Task: estimate the WC result for Pd2PtCd2O8 (C2/m).
Answer: volume 12.6 Å³/atom

Q: What does r2SCAN give for Co$_3$Si (Fm$\bar{3}$m, #225)?
A: The density of states within about 0.2 eV of the Fermi level is 0.691 states/eV per atom, the mean Fermi velocity is 3.650 10⁵ m/s, the spin polarisation near the Fermi level is -52.29 % and the largest spin moment on one atom is 1.777 μB.

Q: What does r2SCAN give for Ir$_2$InYO$_7$ (Imma, #74)?
A: The formation energy is -1.81 eV/atom.

Q: What does PBEsol give for Fe$_2$Ba$_3$GeO$_9$ (P$\bar{3}$m1, #164) (remark: doubtful)?
A: The density of states within about 0.4 eV of the Fermi level is 0.204 states/eV per atom.

Task: estimate the PET-OMat-S (machine-learned potential) result for Ni$_5$PdFeMn (P4/mmm, #123).
Answer: volume 11.8 Å³/atom

Q: What does HSE06 give for ordered Hg$_{0.4}$Cd$_{0.6}$Te (R3m, #160) (under biaxial strain of +2% in the (11$\bar{2}$0) plane, other dimensions fixed)?
A: The theoretical band gap is 0.54 eV.

Task: estimate the r2SCAN result for Al$_2$Au$_2$CaSr (P$\bar{3}$m1, #164).
Answer: theoretical band gap 0.00 eV

Q: What does OFR2 give for Ni$_2$Co$_5$Fe$_2$Si (P4/mmm, #123)?
A: The volume is 10.0 Å³/atom.

Task: estimate the HSE06+D3(BJ) result for C$_2$N$_2$Te$_3$ (Pnma, #62) ((100) plane strained biaxially by +1.2%).
Answer: theoretical smallest direct gap 2.362 eV

Task: estimate the r2SCAN result for ZnCdCs$_4$Ge$_2$ (C2/m, #12).
Answer: volume 40.3 Å³/atom

Task: estimate the PBEsol result for NiCu$_3$Ru$_2$W$_2$ (Cmmm, #65).
Answer: theoretical band gap 0.00 eV

Task: estimate the r2SCAN-L result for Al$_2$InNAs$_2$ (P3m1, #156).
Answer: theoretical band gap 0.00 eV

Task: estimate the HSE06 result for Ti$_3$LuN$_4$ (P6$_3$/mmc, #194).
Answer: formation energy -1.76 eV/atom

Task: estimate the WC result for anticotunnite dilithium oxide.
Answer: mean electron effective mass 0.80 m_e

Task: estimate the EV93 result for α-MnMoO4-type chromium(III) vanadate (at 1.5 GPa).
Answer: net magnetic moment 0.50 μB/atom

Q: What does DD-PBE0 give for C$_{20}$H$_{10}$I$_8$O$_4$ (P$\bar{1}$, #2)?
A: The theoretical smallest direct gap is 3.589 eV.

Q: What does BLYP+D3(BJ) give for CuSrOF (P4/nmm, #129)?
A: The volume is 13.8 Å³/atom.

Task: estimate the r2SCAN result for Pb$_2$TiLiO$_6$ (I4/m, #87).
Answer: formation energy -1.71 eV/atom

Q: What does HSE06 give for Li2MgBr4 (Cmmm) (+1.6% uniaxial strain along [010], other dimensions held)?
A: The theoretical band gap is 5.81 eV.

Q: What does PET-OMat-S (machine-learned potential) give for VSr$_2$GeO$_6$ (Fm$\bar{3}$m, #225)?
A: The volume is 11.7 Å³/atom.

Q: What does mBJ give for ZnAg$_2$GeSe$_2$Te$_2$ (C2, #5)?
A: The hole mass (harmonic mean over directions) is 0.306 m_e.

Q: What does LDA give for PbCaTeO$_6$ (P312, #149)?
A: The hole mass (harmonic mean over directions) is 3.883 m_e.

Task: estimate the LDA result for ZrCu2Si (P63/mmc) (remark: doubtful: it includes the strain energy of another functional's geometry).
Answer: formation energy -0.41 eV/atom

Task: estimate the PET-MAD-S 1.6 (machine-learned potential) result for In$_4$NPSb$_2$ (P3m1, #156).
Answer: bulk modulus 57 GPa

Q: What does rMS-RPBEl give for Ag$_3$Mg$_4$Ge (R$\bar{3}$m, #166)?
A: The volume is 18.6 Å³/atom.

Task: estimate the PBEsol result for LiZrCoSi (P-43m).
Answer: theoretical band gap 0.00 eV

Q: What does PBEsol give for CoFe$_2$Mn$_3$ (Cm, #8)?
A: The density of states within about 0.2 eV of the Fermi level is 1.347 states/eV per atom, the spin polarisation near the Fermi level is 29.79 % and the largest spin moment on one atom is 2.150 μB.

Q: What does HSE06 give for CuBSSe (Cc, #9) (at 16 GPa)?
A: The theoretical band gap is 2.01 eV.

Task: estimate the rev-vdW-DF2 result for Ti2PdS6 (P-1) (remark: doubtful: the gap is so narrow that the bands may be inverted).
Answer: hole mass (harmonic mean over directions) 0.959 m_e

Q: What does PBEsol give for ScNiTlF$_6$ (P312, #149)?
A: The volume is 16.6 Å³/atom.

Q: What does optPBE-vdW give for CoTiGeSi (Pmn2$_1$, #31)?
A: The theoretical band gap is 0.00 eV.

Task: estimate the HSE06 result for MoNb$_2$TiO$_6$ (R3, #146) (with the lattice vectors of TiV$_2$MoO$_6$).
Answer: net magnetic moment 0.20 μB/atom